Simulation summary

clean TiN(100) surface, diethyl disulfide adsorbed, at a gas pressure of 10 Pa, in a 1.16 nm² simulation cell by transition-state theory on r2SCAN+rVV10 (remark: not checked against measurements) -> log10 θeq of the intact molecule at 250 °C, neglecting reactions -3.4
O-Ru(PhEt)(Et-chd·H)* on a-SiO2 (4.1 OH per nm²), formed by reaction of Ru(PhEt)(Et-chd) with O-H*, H2 adsorbed, at a gas pressure of 10 Pa, in a 1.45 nm² simulation cell by transition-state theory on rev-vdW-DF2//r2SCAN+rVV10 (remark: not checked against measurements; one patch of a glass that a learned potential made; the precursor's own reaction is doubtful; the slab has a lower form) -> log10 θeq of the intact molecule at 250 °C, neglecting reactions -8.0
bare Ru(0001), (tert-butylimido)tris(dimethylamido)tantalum adsorbed on a full inhibitor layer of (dimethylamino)trimethylsilane (bound by SiMe3(NMe2) → SiC5H14N* + ½ H2; 1.9 per nm²), 1.57 nm² cell, gas at 10 Pa by transition-state theory on optB88-vdW//r2SCAN+rVV10 (remark: not checked against measurements; with estimated vibrations) -> log10 θeq of the intact molecule at 250 °C, neglecting reactions -10.5
NH2/NH-terminated amorphous Si3N4 (4.3 NH2/nm², 4.3 NH/nm²), pyrrole adsorbed, at a gas pressure of 10 Pa, in a 1.16 nm² simulation cell by transition-state theory on r2SCAN+rVV10 (remark: not checked against measurements; one patch of a glass that a learned potential made; the slab has a lower form) -> log10 θeq of the intact molecule at 250 °C, neglecting reactions -5.1
clean tungsten (110) surface, tricarbonyl(trimethylenemethane)ruthenium adsorbed on a full inhibitor layer of acetylacetone (enol) (bound by Hacac → C5H7O2* + ½ H2; 2.7 per nm²), less one molecule per cell,, at a gas pressure of 10 Pa, in a 1.48 nm² simulation cell by transition-state theory on optB88-vdW//r2SCAN+rVV10 (remark: not checked against measurements; with estimated vibrations) -> log10 θeq of the intact molecule at 250 °C, neglecting reactions 0.0
a-HfO2 (6.7 OH/nm²), AsH3 adsorbed, at a gas pressure of 10 Pa, in a 1.19 nm² simulation cell by transition-state theory on rev-vdW-DF2//r2SCAN+rVV10 (remark: not checked against measurements; one patch of a glass that a learned potential made) -> log10 θeq of the intact molecule at 250 °C, neglecting reactions -7.3
clean copper (111) surface, bis(ethylcyclopentadienyl)ruthenium adsorbed on a full inhibitor layer of iodoethane (bound by EtI → C2H5* + I*; 2.7 per nm²), less one molecule per cell,, at a gas pressure of 10 Pa, in a 1.48 nm² simulation cell by transition-state theory on rev-vdW-DF2//r2SCAN+rVV10 (remark: not checked against measurements; with estimated vibrations) -> log10 θeq of the intact molecule at 250 °C, neglecting reactions -6.2
a-Al2O3 (7.2 OH/nm²), SiH2Cl2 adsorbed, at a gas pressure of 10 Pa, in a 1.11 nm² simulation cell by transition-state theory on optB88-vdW//r2SCAN+rVV10 (remark: not checked against measurements; includes a surface proton's move; one patch of a glass that a learned potential made; the slab has a lower form) -> log10 θeq of the intact molecule at 250 °C, neglecting reactions -4.2
clean molybdenum (110) surface, Mo(CO)6 adsorbed on a full inhibitor layer of ethanethiol (bound by EtSH → C2H5S* + ½ H2; 5.9 per nm²), less one molecule per cell,, at a gas pressure of 10 Pa, in a 1.54 nm² simulation cell by transition-state theory on optB88-vdW//r2SCAN+rVV10 (remark: not checked against measurements; with estimated vibrations) -> log10 θeq of the intact molecule at 250 °C, neglecting reactions -10.8